Na5Ni3F18 in P312 by r2SCAN+U → maximum local magnetic moment 0.11 μ_B, magnetization 0.04 T, modulus of the electron spin polarization P(EF) 100 %, energy of the lowest non-ferromagnetic order relative to the ferromagnetic state 45 meV per magnetic atom
VCl4 in P-43m by r2SCAN+rVV10 → density ρ 2.27 g/cm3, decomposition energy (negative if stable) 13 meV atom⁻¹, cohesive energy (E_coh) 3.48 eV atom⁻¹